Calculated properties

Rh2NiK2O6 (C2/m, monoclinic) by r2SCAN+U → per-atom electron population of the occupied K(3p) states 5.9, DOS-weighted average of E − E_VBM over occupied K 3p states -13.37 eV, per-atom electron population of the occupied Ni(3d) states 8.2, DOS-weighted average of E − E_VBM over occupied Ni 3d states -3.28 eV, per-atom electron population of the occupied Rh(4d) states 7.0, DOS-weighted average of E − E_VBM over occupied Rh 4d states -3.11 eV
Sc12Pd6Bi (Im-3) by r²SCAN → per-atom electron population of the occupied Bi(6p) states 4.1, E_F-referenced center of mass of the occupied Bi 6p partial DOS -3.55 eV
SnNi2U2 (P4/mbm, tetragonal) by r²SCAN → per-atom electron population of the occupied U(6d) states 2.9, E_F-referenced center of mass of the occupied U 6d partial DOS -2.77 eV, per-atom electron population of the occupied U(5f) states 2.9, E_F-referenced center of mass of the occupied U 5f partial DOS -0.81 eV, per-atom electron population of the occupied Ni(3d) states 8.7, E_F-referenced center of mass of the occupied Ni 3d partial DOS -2.40 eV
RuCaAsF (P4/nmm, tetragonal) by r²SCAN → per-atom electron population of the occupied Ru(4d) states 7.5, E_F-referenced center of mass of the occupied Ru 4d partial DOS -2.41 eV, per-atom electron population of the occupied As(4s) states 1.6, E_F-referenced center of mass of the occupied As 4s partial DOS -11.68 eV, per-atom electron population of the occupied As(4p) states 3.7, E_F-referenced center of mass of the occupied As 4p partial DOS -3.90 eV
Zn2Au9MgCa2 (C222, orthorhombic) by r²SCAN → per-atom electron population of the occupied Au(5d) states 9.8, E_F-referenced center of mass of the occupied Au 5d partial DOS -4.64 eV, per-atom electron population of the occupied Zn(3d) states 10, E_F-referenced center of mass of the occupied Zn 3d partial DOS -7.59 eV
VKOF3 (Pnma, orthorhombic) by r2SCAN+U → per-atom electron population of the occupied F(2p) states 5.6, DOS-weighted average of E − E_VBM over occupied F 2p states -4.51 eV
Sn2Ga3RuY3 (P-62m, hexagonal) by r²SCAN → per-atom electron population of the occupied Y(4d) states 2.0, E_F-referenced center of mass of the occupied Y 4d partial DOS -2.30 eV, per-atom electron population of the occupied Ru(4d) states 7.4, E_F-referenced center of mass of the occupied Ru 4d partial DOS -1.85 eV, per-atom electron population of the occupied Ga(4s) states 1.1, E_F-referenced center of mass of the occupied Ga 4s partial DOS -6.54 eV
Ru3Ta2Ge (P4/mmm, tetragonal) by r²SCAN → per-atom electron population of the occupied Ge(4p) states 2.7, E_F-referenced center of mass of the occupied Ge 4p partial DOS -5.01 eV
NbRb3S4 (Pnma, orthorhombic) by r2SCAN+rVV10 → per-atom electron population of the occupied Rb(4p) states 6.0, DOS-weighted average of E − E_VBM over occupied Rb 4p states -9.90 eV, per-atom electron population of the occupied Nb(4d) states 3.9, per-atom electron population of the occupied S(3p) states 4.8, DOS-weighted average of E − E_VBM over occupied S 3p states -1.29 eV
InRh5Ti4 (P4/mmm, tetragonal) by r²SCAN → per-atom electron population of the occupied Ti(3d) states 2.7, E_F-referenced center of mass of the occupied Ti 3d partial DOS -2.86 eV, per-atom electron population of the occupied Rh(4d) states 8.3, E_F-referenced center of mass of the occupied Rh 4d partial DOS -3.43 eV, per-atom electron population of the occupied In(5s) states 1.0, E_F-referenced center of mass of the occupied In 5s partial DOS -6.93 eV
Pt4Ni7Ge (Cm, monoclinic) by r²SCAN → per-atom electron population of the occupied Ni(3d) states 8.8, E_F-referenced center of mass of the occupied Ni 3d partial DOS -2.05 eV, per-atom electron population of the occupied Pt(5d) states 9.0, E_F-referenced center of mass of the occupied Pt 5d partial DOS -3.80 eV, per-atom electron population of the occupied Ge(4s) states 1.5, E_F-referenced center of mass of the occupied Ge 4s partial DOS -9.91 eV
Fe4WZr (F-43m, cubic) by r²SCAN → per-atom electron population of the occupied Zr(4d) states 3.2, E_F-referenced center of mass of the occupied Zr 4d partial DOS -2.35 eV, per-atom electron population of the occupied W(5d) states 5.1, E_F-referenced center of mass of the occupied W 5d partial DOS -2.05 eV, per-atom electron population of the occupied Fe(3d) states 6.7, E_F-referenced center of mass of the occupied Fe 3d partial DOS -2.58 eV
PtNi3 (Pmmn, orthorhombic) by r²SCAN → per-atom electron population of the occupied Ni(3d) states 8.8, E_F-referenced center of mass of the occupied Ni 3d partial DOS -2.17 eV, per-atom electron population of the occupied Pt(5d) states 9.0, E_F-referenced center of mass of the occupied Pt 5d partial DOS -4.05 eV
Sr2KSbBr8 (P2/m, monoclinic) by r2SCAN+rVV10 → per-atom electron population of the occupied K(3p) states 6.0, DOS-weighted average of E − E_VBM over occupied K 3p states -11.96 eV, per-atom electron population of the occupied Sb(5s) states 2.0, DOS-weighted average of E − E_VBM over occupied Sb 5s states -7.48 eV, per-atom electron population of the occupied Sb(5p) states 2.1, per-atom electron population of the occupied Br(4p) states 5.6
Ga8Cu2Ni3 (Cmmm, orthorhombic) by r²SCAN → per-atom electron population of the occupied Ga(4p) states 2.2, E_F-referenced center of mass of the occupied Ga 4p partial DOS -4.17 eV
HfBiGe2O8 (I-4m2, tetragonal) by r²SCAN → per-atom electron population of the occupied Ge(4s) states 0.5, E_F-referenced center of mass of the occupied Ge 4s partial DOS -7.96 eV, per-atom electron population of the occupied Ge(4p) states 0.9, E_F-referenced center of mass of the occupied Ge 4p partial DOS -5.02 eV, per-atom electron population of the occupied O(2p) states 5.0, E_F-referenced center of mass of the occupied O 2p partial DOS -3.49 eV